Simulation summary

formula  symmetry  case  method  result
Na3GaI4  I4/mmm, #139  (100) surface plane, 6.4 Å film  HSE12  VBM depth below vacuum 5.66 eV
YScInN3  P4/nmm, #129  (100) surface plane, 6.6 Å film  r2SCAN meta-GGA  mean nearest-neighbour distance 2.180 Å; slab thickness between the outermost nuclei 5.000 Å; minimum interatomic distance 2.098 Å
La2Ni4AlP3  P-4m2, #115  Ga substitutional on Al, 1 in 4  r2SCAN+rVV10+SOC  substitution energy -0.01 eV
A15 Mo3Si  Pm-3n  Sr substituting for Mo, 1 in 24  HSE06 hybrid DFT  electronic density of states near the Fermi level (within about 0.4 eV) 0.401 states/eV per atom